## 4H-silicon carbide [#186], boron-oxygen pair (B_C–Oᵢ), 4H polytype, charge -1, on the C site with 4 Si at 1.89 Å, atom: O with 1 B at 1.43 Å and 2 Si at 1.58 to 2.09 Å, part of the defect
r²SCAN ΔSCF results
remark: such values missed their lab check
O 1s core-level shift with respect to O_C in the +2 charge state: -3.45 eV
O 1s BE shift due to initial-state effects, relative to the O-on-C defect at q = +2: -4.16 eV
final-state component of the O 1s CLS (vs. O_C with q = +2): 0.71 eV

## GaCl3 adsorbed on fluorinated α-Al2O3(0001), with 15.3 bridging F per nm², coverage 0.73 per nm², intact
HSE06-D3//r²SCAN+rVV10 results
remark: not checked against measurements; counts from the monomer, though the vapour can be largely dimers
binding energy to the surface (negative if bound): -0.51 eV

## gas-phase dissociative ionization e⁻ + Mo(NtBu)F → MoF⁺ + NtBu + 2 e⁻
ωB97M-V//ωB97X-D3(BJ) results
remark: not checked against measurements
thermodynamic threshold energy at 0 K: 12.53 eV

## (110) MgF₂, reaction Mg(HCOO)* + F* + HCOOH(g) → Mg(HCOO)2* + HF(g) at a top Mg atom (originally bonded to 5 F), 1.58 nm² cell
rev-vdW-DF2//r²SCAN+rVV10 results
remark: not checked against measurements; a state may be metastable
ΔE of ligand uptake: 0.33 eV

## CH₂C(O)O + O → CHC(O)O + OH reaction with all species adsorbed on Ru(101̄5)
harmonic transition-state theory on r²SCAN+rVV10//rev-vdW-DF2 results
remark: the same calculation in rev-vdW-DF2 missed its lab check on barriers
200 °C forward rate constant per site at unit coverages, log10(k/s⁻¹): -1.4
300 °C forward rate constant per site at unit coverages, log10(k/s⁻¹): 1.2
400 °C forward rate constant per site at unit coverages, log10(k/s⁻¹): 3.0
log10 of the reverse reaction rate per site in s⁻¹ at unit coverages and 300 °C: 2.9

## reaction Mo((CH3)3CN)2Cl* + AlH3Cl* → MoH((CH3)3CN)2Cl* + AlH2Cl* on Mo(110)
rev-vdW-DF2 results
remark: this method puts whole depositions too far uphill; a bond is so stretched that an adsorbate may be little more than its pieces; a ligand is bound by another atom than usual
reaction energy at infinite separation of the adsorbed species: -0.89 eV

## cyclo[CH₂CH₂CH₂CH₂CH₂](ads) → cyclo[CH₂CH₂CH₂CH₂CH](ads) + H(ads) over Al-terminated RuAl (100)
harmonic transition-state theory on optB88-vdW//rev-vdW-DF2 results
remark: the same calculation in rev-vdW-DF2 missed its lab check on barriers
200 °C forward rate constant, log10(k/s⁻¹): -0.9
300 °C forward rate constant, log10(k/s⁻¹): 1.3
400 °C forward rate constant, log10(k/s⁻¹): 2.8
log10 of the reverse reaction rate per site in s⁻¹ at unit coverages and 300 °C: 0.8
log10 of the reaction probability per gas-surface collision at 300 °C: -10.3

## amorphous In-Ga-Zn oxide (In:Ga:Zn = 2:1:2), Zn atom (neighbours O at 1.88, 1.92, 2.02 and 2.08 Å; H at 1.74 Å; nearest metal Zn at 2.71 Å; 1.74 Å from the defect) at interstitial H (charge 0; as H on metal; nearest metals Zn at 1.7 Å, Zn at 2.0 Å, In at 3.1 Å, Ga at 3.1 Å and Zn at 3.3 Å)
LAK on r²SCAN geometries results
remark: a learned potential made the glass; the structure isn't a minimum in HSE06; this form is never the stable one in HSE06
s-like net spin within the atom's PAW radius: -0.013 electrons
α minus β p-electron population in the atom's PAW sphere: -0.006 electrons
local d spin magnetization in the PAW sphere: 0.101 electrons

## m-hafnia, arsenic interstitial, in the lowest form on its migration path
hybrid DFT (HSE06) results
remark: not checked against measurements
lowest principal value of the elastic dipole tensor for q = +3, E_F = E_VBM (positive = expansive): 14.6 eV
middle eigenvalue of the elastic dipole tensor, charge state +3, E_F at the valence band maximum (positive for lattice expansion): 27.2 eV
elastic dipole tensor, max. principal value (q = +3, E_F at VBM, > 0 for expansion): 32.4 eV

## reactant-side complex in the gas-phase protolytic ligand exchange TiF₄ + CH₃CH(CH₃)OH → Ti(CH₃CH(CH₃)O)F₃ + HF, singlet
ωB97X-D3(BJ) results
length of the Ti–F bond that is cleaved in the reaction: 1.77 Å
Mayer bond order of the reaction's scissile Ti–F bond: 0.90
length of the H–O bond that is cleaved in the reaction: 0.97 Å
Mayer bond order of the reaction's scissile H–O bond: 0.95
r_Ti–O (bond formed during the reaction): 2.22 Å
Ti–O Mayer BO (bond made in the reaction): 0.27

## rupture of the Si–N linkage upon HF₂⁻ attack on Si(NH₂)(OH)₂–NHSiH₃ (a molecular model of silicon nitride) in aqueous media, 3 further explicit waters, etchant at 1 mol/L, associative path
r²SCAN-D4/SMD//B3LYP-D4 results
remark: this method missed its lab check
free energy of the pre-reaction complex with respect to the isolated reactants at 25 °C: -5.9 kJ/mol
ΔG of TS1 for Si-F bond formation at 25 °C with respect to the separate reactants: 20.0 kJ/mol
free-energy difference at 25 °C (first intermediate, an adduct, minus separated reactants): -39.0 kJ/mol
G(INT2, adduct) − G(separated reactants) at 25 °C: 9.4 kJ/mol
ΔG(INT3, adduct) vs. separated reactants at 25 °C: -3.6 kJ/mol
fourth transition-state free energy with respect to infinitely separated reactants (silicon–nitrogen bond cleavage, 25 °C): 3.8 kJ/mol

## reaction CHC* → CH* + C* on N-terminated ε-TaN(10-11)
harmonic transition-state theory on optB88-vdW//rev-vdW-DF2 results
remark: the same calculation in rev-vdW-DF2 missed its lab check on barriers
200 °C forward rate constant, log10(k/s⁻¹): -11.3
300 °C forward rate constant, log10(k/s⁻¹): -7.0
400 °C forward rate constant, log10(k/s⁻¹): -3.9
log10 of the reverse reaction rate per site in s⁻¹ at unit coverages and 300 °C: -7.3

## gas-phase dissociative ionization e⁻ + SnCl2(PMe3) → SnCl(PMe3)⁺ + Cl + 2 e⁻
ωB97M-V//ωB97X-D3(BJ) results
remark: not checked against measurements
thermodynamic threshold energy at 0 K: 9.96 eV

## CH₂CH* dissociation into CH₂* and CH* on the Al/Ir-terminated IrAl(110) surface
optB88-vdW//rev-vdW-DF2 results
remark: the same calculation in rev-vdW-DF2 missed its lab check
E_TS − E_IS, with the adsorbed reactant as initial state: 1.39 eV

## gas-phase reaction ZnClBr → ZnBr + Cl
ωB97M-V//PBE0-D3(BJ) results
bond-breaking enthalpy at 298 K: 427.6 kJ/mol
reaction Gibbs energy, Δ_rG, at T = 298 K and p = 1 bar: 389 kJ/mol
reaction Gibbs energy, Δ_rG, at T = 500 K and p = 1 bar: 361 kJ/mol
reaction Gibbs energy, Δ_rG, at T = 700 K and p = 1 bar: 333 kJ/mol

## electron-induced dipolar dissociation of gaseous MoHF into F⁻ and MoH⁺
B2GP-PLYP-D3(BJ)//ωB97X-D3(BJ) results
remark: not checked against measurements
thermodynamic threshold energy at 0 K: 9.25 eV

## TaC [Fm-3m], Ag migration by the vacancy mechanism, on Ta's site, paired with a vacancy of Ta
PBEsol on r²SCAN geometries results
remark: not checked against measurements
E_b(solute–vacancy), with E_b > 0 for attraction: -0.11 eV

## cubic boron nitride [#216], magnesium interstitial, charge +2, no free-carrier scattering
HSE06 (partly with r²SCAN force constants) + T-matrix and Boltzmann transport results
remark: the same calculation in r2SCAN missed its lab check on dopants that give free carriers; the defect's scattering is probably a little low; from a small supercell, whose images affect the defect strongly
κ_ph (T = 300 K, n_def = 1 × 10¹⁷ cm⁻³): 901 W/mK
phonon heat conductivity for 1 × 10¹⁸ defects per cubic centimetre at 300 K: 867 W/mK
300 K lattice thermal conductivity at a defect density of 1E19 cm-3: 674 W/mK
lattice thermal conductivity (LTC) with 1 × 10^20 defects/cm^3 at T = 300 K: 327 W/mK
phonon thermal conductivity at 300 K and a defect density of 1 × 10²¹ cm⁻³: 124 W/mK

## HF(a) → F(a) + H(a) dissociation step on the W(110) facet
r²SCAN+rVV10//rev-vdW-DF2 results
remark: the same calculation in rev-vdW-DF2 missed its lab check
E_TS − E_IS, with the adsorbed reactant as initial state: 0.08 eV
transition-state energy relative to the gas-phase reactant: -0.33 eV

## [Ti(OH)₄(H₂O)₂](aq) + C₂H₅NO₂ ⇌ [Ti(C₂H₄NO₂)(OH)₃(H₂O)](aq) + 2 H₂O, ligand, in any protonation state: acetohydroxamate
DLPNO-CCSD(T)/CBS//B3LYP-D4 plus ωB97M-V/SMD solvation with no outer waters results
remark: not checked against measurements, and ωB97M-V/SMD's mean absolute error on binding constants is 8.1 log units
logarithm of the equilibrium constant (log_10 K) at 25 °C: 12.5

## amorphous multicomponent oxide with In, Ga and Zn cations in a mole ratio of 1:3:2, Ga atom (neighbours O at 1.82, 1.83 and 1.83 Å; H at 1.69 Å; nearest metal Zn at 2.98 Å; 1.69 Å from the defect) at an O vacancy holding two H (charge +2; as one H on metal and a hydroxyl; the missing O was bonded to 2 In, 1 Ga and 1 Zn; nearest metals Ga at 1.7 Å, In at 2.2 Å, Zn at 2.6 Å, In at 2.7 Å and Ga at 3.7 Å)
DFT (r2SCAN) results
remark: not checked against measurements; a learned potential made the glass; without the cell's charged background, about 0.2 eV higher per unit of positive charge; with the core hole its sign may differ
initial-state Ga 1s core-level binding energy shift relative to the Ga average in the defect-free film: 0.12 eV
initial-state contribution to the Ga 1s binding energy shift, referenced to the same atom with no defect present: 0.52 eV

## α-cristobalite SiO2(101) with 4.9 NH2 per nm², band of the rock of CH3 bonded to C (the 2nd highest in wavenumber of 4 such; 3 modes per cell) at the reacting site after the step N-H* + Hf(NEtMe)4 → N-Hf(NEtMe)3* + HNEtMe, 1.6 nm² cell
r²SCAN+rVV10 results
remark: such values missed their lab check in r2SCAN+rVV10; one of several forms of this termination; the product may have lower forms
position of the band's lowest-lying mode in the harmonic approximation: 1059 cm^-1
harmonic wave number of the uppermost mode in the band: 1084 cm^-1
harmonic IR band position for out-of-plane polarization: 1061 cm^-1
infrared absorption wavenumber (harmonic approx., in-plane field): 1074 cm^-1

## loss of one Cl atom from adsorbed Al(CH₃)Cl₂ to the Rh(111) surface, leaving Al(CH₃)Cl* and Cl*
optB88-vdW//rev-vdW-DF2 results
remark: this method puts whole depositions too far uphill
reaction energy at infinite separation of the adsorbed species: -0.13 eV

## amorphous In-Ga-Zn oxide (In:Ga:Zn = 3:1:1), Ga atom (bonded to 4 O; 3.69 Å from the defect) at interstitial H (charge -1; as H on metal; nearest metals Zn at 1.7 Å, In at 1.9 Å, In at 3.0 Å, In at 3.3 Å and Ga at 3.4 Å)
LAK on r²SCAN geometries results
remark: such values missed their lab check; a learned potential made the glass; usually not the lowest form at this charge
gallium-71 quadrupolar coupling C_Q: 29.2 MHz